DFT results

[GGA-PBEsol] CdTiO3 in Pnma: strong-absorption onset (α = 10 μm⁻¹) = 2.590 eV, optical reflectivity at a wavelength of 589 nm = 26.71 %, refractive index at a wavelength of 589 nm = 3.139, extinction coefficient κ (λ = 589 nm) = 0.000, refractive index at a wavelength of 193 nm = 1.999
[BLYP] SnPb₃SSe₃ in I4mm: strong-absorption onset (α = 10 μm⁻¹) = 1.417 eV, optical reflectivity at a wavelength of 589 nm = 52.12 %, refractive index at a wavelength of 589 nm = 5.335, extinction coefficient κ (λ = 589 nm) = 2.107, refractive index at a wavelength of 193 nm = 0.557, extinction coefficient κ (λ = 193 nm) = 1.389
[r2SCAN+D3(BJ)] SiS2 in I4/mcm: strong-absorption onset (α = 10 μm⁻¹) = 4.596 eV, optical reflectivity at a wavelength of 589 nm = 13.62 %, refractive index at a wavelength of 589 nm = 2.170, extinction coefficient κ (λ = 589 nm) = 0.000, refractive index at a wavelength of 193 nm = 2.243, extinction coefficient κ (λ = 193 nm) = 1.480
[LAK] In₅GaP₃Sb₃ in Pmm2: strong-absorption onset (α = 10 μm⁻¹) = 2.032 eV, optical reflectivity at a wavelength of 589 nm = 34.28 %, refractive index at a wavelength of 589 nm = 3.742, refractive index at a wavelength of 193 nm = 1.105, extinction coefficient κ (λ = 193 nm) = 2.293